DFT results

With a dielectric-dependent hybrid + spin-orbit coupling, we obtain for the KNbO3/Na0.5K0.5NbO3 heterojunction grown on Sr0.5Pb0.5TiO3(001) (remark: this method failed a lab check: barrier for electrons) an electron barrier from the first layer into the second of 0.107 eV. Calculations on the AlN/In0.125Al0.4375Ga0.4375N heterojunction grown on AlN(0001) with HSE06 + spin-orbit coupling yield an electron barrier from the first layer into the second of -1.395 eV, a theoretical first layer's gap of 5.636 eV and a theoretical second layer's gap of 3.598 eV. Calculations on GaAs0.25Sb0.75/InAs on GaAs0.0625Sb0.9375(001) with HSE06 + spin-orbit coupling yield an electron barrier from the first layer into the second of -0.601 eV, a hole barrier from the first layer into the second of 0.514 eV, a theoretical first layer's gap of 0.390 eV and a theoretical second layer's gap of 0.303 eV. With a dielectric-dependent hybrid + spin-orbit coupling, we obtain for the SrSnO3/YLuO3 heterojunction grown on SrSnO3(001) (remark: this method failed a lab check: barrier for electrons) an electron barrier from the first layer into the second of 3.179 eV. Calculations on the In0.3125Al0.625Ga0.0625As/GaSb0.8125As0.1875 heterojunction grown on InP(110) with HSE06 + spin-orbit coupling yield an electron barrier from the first layer into the second of 0.135 eV, a hole barrier from the first layer into the second of -1.021 eV, a theoretical first layer's gap of 1.511 eV and a theoretical second layer's gap of 0.625 eV. With HSE06 + spin-orbit coupling, we obtain for the GaAs/GaP0.6875As0.3125 heterojunction grown on AlAs0.1875P0.8125(110) an electron barrier from the first layer into the second of 0.161 eV, a hole barrier from the first layer into the second of 0.495 eV, a theoretical first layer's gap of 1.402 eV and a theoretical second layer's gap of 2.059 eV. Calculations on the Al0.125In0.875P/In0.3125Ga0.6875As0.9375P0.0625 heterojunction grown on InP(001) with HSE06 + spin-orbit coupling yield an electron barrier from the first layer into the second of -0.414 eV, a hole barrier from the first layer into the second of -0.531 eV, a theoretical first layer's gap of 1.573 eV and a theoretical second layer's gap of 0.628 eV. With HSE06 + spin-orbit coupling, we obtain for the Ga0.375Al0.625Sb/AlSb heterojunction grown on InAs(001) an electron barrier from the first layer into the second of -0.036 eV, a hole barrier from the first layer into the second of 0.174 eV, a theoretical first layer's gap of 1.282 eV and a theoretical second layer's gap of 1.419 eV. With a dielectric-dependent hybrid + spin-orbit coupling, we obtain for the Sr0.5Ba0.5ZrO3/Y0.5La0.5ScO3 heterojunction grown on PrScO3(001) (remark: this method failed a lab check: barrier for electrons) an electron barrier from the first layer into the second of 1.174 eV. Calculations on In0.5Al0.5Sb/In0.5Ga0.5Sb on In0.5Ga0.5Sb(001) with HSE06 + spin-orbit coupling yield an electron barrier from the first layer into the second of -0.568 eV, a hole barrier from the first layer into the second of -0.212 eV, a theoretical first layer's gap of 1.021 eV and a theoretical second layer's gap of 0.241 eV. Calculations on the In0.375Al0.5625Ga0.0625As/InP heterojunction grown on InP(001) with HSE06 + spin-orbit coupling yield an electron barrier from the first layer into the second of -0.294 eV, a hole barrier from the first layer into the second of 0.198 eV, a theoretical first layer's gap of 1.480 eV and a theoretical second layer's gap of 1.384 eV. Calculations on the GaAs0.4375P0.5Sb0.0625/Ga0.1875Al0.8125As heterojunction grown on GaAs(001) with HSE06 + spin-orbit coupling yield an electron barrier from the first layer into the second of -0.044 eV, a hole barrier from the first layer into the second of 0.396 eV, a theoretical first layer's gap of 1.615 eV and a theoretical second layer's gap of 1.967 eV. With HSE06 + spin-orbit coupling, we obtain for the Ga0.375Al0.625P/GaP heterojunction grown on GaP(001) an electron barrier from the first layer into the second of 0.376 eV, a hole barrier from the first layer into the second of -0.363 eV, a theoretical first layer's gap of 2.206 eV and a theoretical second layer's gap of 2.218 eV. With HSE06 + spin-orbit coupling, we obtain for the Zn0.8125Hg0.1875S/Ga0.625In0.375P heterojunction grown on Zn0.8125Hg0.1875S(110) (remark: this method failed a lab check: barrier for electrons) an electron barrier from the first layer into the second of 0.151 eV. Calculations on the GaSb/In0.125Al0.625Ga0.25Sb heterojunction grown on GaSb(001) with HSE06 + spin-orbit coupling yield an electron barrier from the first layer into the second of 0.439 eV, a hole barrier from the first layer into the second of 0.225 eV, a theoretical first layer's gap of 0.589 eV and a theoretical second layer's gap of 1.253 eV. With a dielectric-dependent hybrid + spin-orbit coupling, we obtain for the β-Ga2O3/β-Ga1.75Al0.25O3 heterojunction grown on β-Ga2O3(−201) an electron barrier from the first layer into the second of 0.151 eV, a theoretical first layer's gap of 5.050 eV and a theoretical second layer's gap of 5.247 eV. With HSE06 + spin-orbit coupling, we obtain for Al0.625Ga0.375N/In0.25Ga0.75N on GaN(0001) an electron barrier from the first layer into the second of -1.373 eV, a theoretical first layer's gap of 4.310 eV and a theoretical second layer's gap of 2.295 eV. With a dielectric-dependent hybrid + spin-orbit coupling, we obtain for Na0.5Ag0.5NbO3/PbHf0.25Ge0.75O3 on CaSnO3(001) (remark: this method failed a lab check: barrier for electrons) an electron barrier from the first layer into the second of 0.566 eV. Calculations on the MgTe/Zn0.125Cd0.875Se0.25Te0.75 heterojunction grown on CdTe(110) with HSE06 + spin-orbit coupling yield an electron barrier from the first layer into the second of -1.300 eV, a hole barrier from the first layer into the second of -0.596 eV, a theoretical first layer's gap of 2.891 eV and a theoretical second layer's gap of 0.995 eV. Calculations on the InSb0.125As0.875/Al0.875Ga0.125As0.0625Sb0.9375 heterojunction grown on InAs(001) with HSE06 + spin-orbit coupling yield an electron barrier from the first layer into the second of 1.339 eV, a hole barrier from the first layer into the second of -0.069 eV, a theoretical first layer's gap of 0.136 eV and a theoretical second layer's gap of 1.406 eV. With HSE06 + spin-orbit coupling, we obtain for Si0.46875Ge0.53125/Si0.96875Ge0.03125 on Si0.75Ge0.25(001) an electron barrier from the first layer into the second of -0.323 eV, a hole barrier from the first layer into the second of 0.414 eV, a theoretical first layer's gap of 0.879 eV and a theoretical second layer's gap of 0.970 eV. With HSE06 + spin-orbit coupling, we obtain for AlAs/Al0.6875Ga0.3125As0.9375P0.0625 on GaAs(001) an electron barrier from the first layer into the second of 0.146 eV, a hole barrier from the first layer into the second of -0.161 eV, a theoretical first layer's gap of 1.971 eV and a theoretical second layer's gap of 1.957 eV. Calculations on GaAs0.6875Sb0.3125/Al0.3125Ga0.6875As on In0.625Al0.375P(110) with HSE06 + spin-orbit coupling yield an electron barrier from the first layer into the second of 0.055 eV, a hole barrier from the first layer into the second of 0.540 eV, a theoretical first layer's gap of 0.891 eV and a theoretical second layer's gap of 1.486 eV. With HSE06 + spin-orbit coupling, we obtain for GaAs0.75P0.25/AlAs0.5625P0.4375 on GaAs(001) an electron barrier from the first layer into the second of -0.248 eV, a hole barrier from the first layer into the second of 0.656 eV, a theoretical first layer's gap of 1.506 eV and a theoretical second layer's gap of 1.914 eV.